Calculated properties

| crystal | space group | case | functional | remark | result |
|---|---|---|---|---|---|
| AgAlTe2 | I-42d | P substituting for Al, 1 in 8 | WC | doubtful: it includes the strain energy of another functional's geometry | ΔE_sub 2.53 eV |
| MoW2Pt12 | I4/m | - | PET-MAD-S 1.6 (machine-learned potential) | - | E_f -0.28 eV/atom |
| PdBaTe | P63/mmc | barium-site yttrium (YBa), 1 in 8 | DFT (r2SCAN) | - | cell parameter a 4.695 Å; c-axis lattice parameter 8.980 Å; average distance from the impurity site to the 12 nearest atoms 3.405 Å; ΔV_atom/V_atom -2.881 % |
| AgAu4Pt | Cmmm | neutral platinum-on-silver antisite defect (PtAg), 36-atom cell | DFT (r2SCAN) | - | mean outward relaxation of the nearest neighbours around the defect -0.014 Å; maximum host-atom displacement 0.035 Å |
| (101) In4AgY5 surface | P4/mmm | 10.5 Å film | DFT (r2SCAN) | - | surface formation energy 1.25 J/m2 |
| (101) Rh5ZrSc4 surface | P4/mmm | 12.4 Å film | hybrid DFT (HSE06) | - | vacuum work function 3.39 eV |
| AgCu3O4 | Pmmm | - | hybrid DFT (HSE06) | doubtful: a missing or small moment may come from starting with too little spin, or none | electronic density of states near the Fermi level (within about 0.4 eV) 0.361 states/eV per atom |
| ZnHg3Se4 | I-42m | neutral mercury vacancy defect (VHg) (site 2 of 2), 32-atom cell, from the pure elements | rev-vdW-DF2 | doubtful: it includes the strain energy of another functional's geometry | energy of formation 1.64 eV |
| Au2Cu8Si | C2/m | (100) surface, 19.0 Å film | SevenNet-l3i5 (machine-learned potential) | - | surface formation energy 1.29 J/m2 |
| Zn6Fe | Fm-3m | iron-site cobalt (CoFe), 1 in 4 | DFT (r2SCAN) | - | electronic density of states near the Fermi level (within about 0.4 eV) 0.252 states/eV per atom; degree of spin polarisation around EF 19.02 %; cell spin magnetic moment 6.231 Bohr magnetons; largest atomic spin magnetic moment 2.268 Bohr magnetons |
| Ga10InAlP8As4 | Cm | - | DFT-PBEsol | - | E_f -0.36 eV/atom |
| Cu2V3 | I4/mmm | copper-site palladium (Pd_Cu), 1 in 10 | DFT (LDA) | doubtful: it includes the strain energy of another functional's geometry | ΔE_sub -0.69 eV |
| BiKSe2 | R3m | - | PBEsol+D3(BJ) | - | orientationally averaged effective hole mass (harmonic average) 1.235 m_0 |
| InGa3Al4As8 | C2 | neutral Ga-on-Al antisite (site 3 of 3), 32-atom cell | CAM-B3LYP | - | calculated maximum gap around the Fermi energy 4.095 eV; calculated energy gap between occupied and unoccupied states 4.095 eV |
| SnGe3O8 | P2/m | Cl substituting for O (site 3 of 4), 1 in 32 | r2SCAN+D3(BJ)-ATM | - | ΔE_sub 4.94 eV |
| (100) ULi3O4 surface | I4/mmm | 6.7 Å film | hybrid DFT (HSE06) | - | largest atomic spin magnetic moment 1.085 Bohr magnetons |
| ScTl5S4 | C2/m | sheet, 1 layer | r2SCAN+rVV10 | - | electron affinity 3.78 eV |
| (110) Cu3Ag2F8 surface | C2/m | 15.3 Å film | r2SCAN+rVV10 | doubtful: the cells may differ in a second way, such as a distortion that only some of them made, so their differences needn't come from the stated change | IP 6.54 eV |
| Mo2C | P-31m | carbon-site silicon (SiC) (site 1 of 2), 1 in 9 | DFT (r2SCAN) | - | cell parameter a 5.349 Å; c-axis lattice parameter 4.669 Å; average distance from the impurity site to the 6 nearest atoms 2.436 Å; ΔV_atom/V_atom 3.342 % |
| zeta′-SnAu5 | - | gold-site calcium (CaAu) (next to 10 Au and 2 Sn), 1 in 20 | hybrid DFT (HSE06) | - | electronic density of states near the Fermi level (within about 0.4 eV) 0.244 states/eV per atom |
| Pb3La5S | P63/mcm | - | vdW-DF3-opt2 | - | electronic density of states near the Fermi level (within about 0.4 eV) 0.751 states/eV per atom |
| PtGeTe | Pca21 | - | MACE-MPA-0 (machine-learned potential) | - | E_f -0.47 eV/atom |
| Ge3Si | R-3 | neutral Ge interstitial, 64-atom cell, Si-rich | DFT (r2SCAN) | doubtful: the cell, or its vacuum, may be too small for this result | energy of formation 3.44 eV |
| Ni3Pt3Mo | P63/m | - | EAM (force field) | - | polycrystalline shear modulus in the Voigt-Reuss-Hill approximation 26.16 GPa; modulus of elasticity (Hill average) 74.93 GPa; elastic stiffness coefficient c11 260.9 GPa; elastic stiffness coefficient c12 209.1 GPa; elastic stiffness coefficient c13 127.2 GPa; elastic stiffness coefficient c33 234.4 GPa |
| (110) Cr3CN surface | Cmcm | 10.5 Å film | DFT (r2SCAN) | - | electronic density of states near the Fermi level (within about 0.2 eV) 0.842 states/eV per atom |
| (10-10) MgCN2 surface | R-3m | 5.6 Å film | DFT-PBEsol | doubtful: the cells may differ in a second way, such as a distortion that only some of them made, so their differences needn't come from the stated change | surface formation energy 1.12 J/m2 |
| (10-10) Co5Mo surface | P-62m | 15.1 Å film | hybrid DFT (HSE06) | doubtful: it includes the strain energy of another functional's geometry | surface formation energy 1.44 J/m2 |
| B20 NiSi | P213 | - | r2SCAN+rVV10 | - | electronic density of states near the Fermi level (within about 0.4 eV) 0.324 states/eV per atom |
| AlMgPd2 | P4/mmm | - | MS1 | - | calculated band-gap energy 0.00 eV |
| Si2Te | - | tellurium-site bismuth (BiTe) in a sheet, 1 in 8 | TASK | - | calculated energy gap between occupied and unoccupied states 0.000 eV |
| Ni2ZrHfGe4 | P4mm | nickel-site manganese (MnNi), 1 in 8 | DFT (r2SCAN) | - | electronic density of states near the Fermi level (within about 0.4 eV) 0.564 states/eV per atom |
| SrCaZn2As3 | P-1 | neutral Ca vacancy, 28-atom cell, from the pure elements | r2SCAN+SOC | doubtful: it includes the strain energy of another functional's geometry | energy of formation 3.99 eV |